Computed values

formula & symmetry & system & method & remark & result \\
\hline
2H-InCuO$_{2}$ & - & neutral missing Cu atom, 32-atom cell & PBEsol & - & largest spin moment on one atom 0.113 μB \\
(110)-oriented NiCoGeSi surface & Pmm2, orthorhombic & 8.9 Å film & r2SCAN & - & mean distance to the nearest neighbour 2.316 Å; shortest distance between two atoms 2.266 Å \\
ZrSnS2Se2 & P3m1 & In substituting for Sn, 1 in 4 & r2SCAN+D3(BJ) & doubtful & net spin moment of the cell 0.000 μB; largest spin moment on one atom 0.000 μB \\
(11$\bar{2}$0)-oriented CSi$_{3}$ surface & P3m1, trigonal & 5.1 Å film & MACE-MPA-0 (machine-learned potential) & - & surface energy 1.11 J/m2 \\